| Crystal | Symmetry | Case | Functional | Remark | Average volume per atom [Å^3/atom] |
|---|---|---|---|---|---|
| VRh8 | I4/mmm | - | PET-OMat-S (machine-learned potential) | - | 14 |
| ScCsSSe | R3m | - | SevenNet-l3i5 (machine-learned potential) | - | 28 |
| Zr2WReS8 | P3m1 | - | HSE06+D3(BJ) | - | 19 |
| InAlPAs | P3m1 | +3% uniaxial strain along [1-100] | HSE06 | - | 25 |
| HfFeMnSi2 | I-4m2 | - | HSE06 | doubtful: it relaxed to a cell whose proportions differ from the given one's by over 8% | 15 |
| LiK2Rb3As2 | R-3m | - | PBEsol | - | 33 |
| ZnMg2O3 | P-3m1 | - | rigid-ion Morse (force field) | - | 9 |
| Ge3Si4C3 | R3m | at 4.5 GPa | PET-OMat-S (machine-learned potential) | - | 15 |
| ScBaB2O6 | R-3 | - | PBEsol | - | 13 |
| Au2Ag5 | C2/m | biaxial ε∥ = -1%, (100) plane | PBEsol | - | 17 |
| Pd3FeB4 | Pmm2 | - | PBEsol | - | 10 |
| orthorhombic Al6Mn | - | uniaxially strained by -2.25% along [001] | TM | - | 15 |
| Sc2CuInO4 | P-6m2 | - | LDA | - | 13 |
| SrSb2O4 | R-3m | - | rev-vdW-DF2 | - | 18 |
| PdMoNb6 | Pmmm | - | PBEsol | - | 17 |
| Hf4S6SeTe | P3m1 | - | r²SCAN+rVV10 | - | 24 |
| Rh2Ni3 | Immm | -1.5% biaxial strain in the (001) plane | PET-OMat-S (machine-learned potential) | - | 12 |
| Li7Nb | Fm-3m | - | PET-OMat-S (machine-learned potential) | - | 19 |
| AlWSe4 | Cmmm | - | r²SCAN+rVV10 | - | 22 |
| VWSe4 | Cmm2 | - | r²SCAN+rVV10 | - | 21 |
| InAlGaPdIr2Ta3 | Pm | - | PET-OMat-S (machine-learned potential) | - | 16 |
| Hf3Co2Ga3 | P-62m | - | PBEsol | - | 16 |
| Y2TeS | R-3m | - | PBEsol | - | 24 |
| Cu2DySi2 | I4/mmm | - | PBEsol | - | 15 |